Q: What does r2SCAN ΔSCF on r2SCAN+rVV10 geometries give for a surface Zn atom (bonded to 4 O; 1.3 Å below the adsorbate-free surface's top heavy atom; one of 2 alike) beside the adsorbed product of the step O-ZnMe* + H2O → O-Zn(OH)* + CH4 (earlier: ZnMe2 binds at O-H and loses Me as CH4) on hydroxylated (0001) surface of wurtzite ZnO with 5.6 bridging OH groups per nm² (adsorbate coverage of 0.92 per nm²) (remark: its lab check passed, but had no case like this; the slab has an unscreened polarization field; the slab's own field lowers the top's lines by roughly 0.2 eV against the substrate's; its calibration, in a metal, may not carry over; the product may have lower forms)?
A: The core-level Zn 2p3/2 binding energy (from the vacuum level of the adsorbate-free surface, calibrated to one measured line) is 1024.40 eV.